crystal & symmetry & system & functional & energy of formation [eV per atom] \\
\hline
orthorhombic PRhTi & Pnma & no spin & DFT-r2SCAN & -1.2 \\
orthorhombic CdCsLuTe$_{3}$ & Cmcm & - & HSEsol & -1.2 \\